| formula | system | functional | remark | result |
|---|---|---|---|---|
| Si dangling bond (backed by two N and one O) with added NH2 near the interface of Si4O5N2 on Si(001) | 1.9 Å into the amorphous Si4O5N2 from interface 1 | DFT-r2SCAN | one site in one model; this method missed its lab check | N–H separation at charge state 0 1.008 angstrom; harmonic N-H stretch wavenumber, charge state 0 3610 cm⁻¹; anharmonic N–H stretch-mode frequency at charge state 0 3470 cm⁻¹; harmonic N-D stretching-mode wavenumber in the 0 charge state 2638 cm⁻¹; anharmonic N-deuterium stretching vibrational frequency in the 0 charge state 2563 cm⁻¹ |
| gaseous 4-CF3C6H4NH2 | name: 4-(trifluoromethyl)aniline | ωB97X-D3(BJ) | - | r(N–H) 1.007 angstrom; r(N–C) 1.388 angstrom; C-C bond length (min.) 1.389 angstrom; longest C–C bond 1.504 angstrom; r(C–H) 1.094 angstrom; r(C–F) 1.350 angstrom |
| gaseous pyrazole⁺ | doublet, cation of: pyrazole | ωB97X-D3(BJ) | - | r(N–H) 1.014 angstrom |
| N dangling bond (backed by three Si) with added H near the interface of Si3N4 on Si(111) | 5.1 Å into the amorphous Si3N4 from interface 1 | DFT-r2SCAN | one site in one model; this method missed its lab check | N–H separation at charge state 0 1.026 angstrom; harmonic N-H stretch wavenumber, charge state 0 3312 cm⁻¹; anharmonic N–H stretch-mode frequency at charge state 0 3120 cm⁻¹; harmonic N-D stretching-mode wavenumber in the 0 charge state 2420 cm⁻¹; anharmonic N-deuterium stretching vibrational frequency in the 0 charge state 2318 cm⁻¹ |